{"formula": "rutile SnO2", "case": "Rh_Sn center, charge 0, spin 1/2, about D2h symmetry, nucleus: Sn with 6 O at 2.06 to 2.07 Å, 5.87 Å from the atom with the most spin, mean of 4 alike", "xc": "HSE06", "remark": "the isotropic part lacks core polarization", "isotropic ¹¹⁹Sn hyperfine coupling a [MHz]": 2.12, "axial ¹¹⁹Sn hyperfine coupling b (A∥ = a + 2b) [MHz]": -0.07}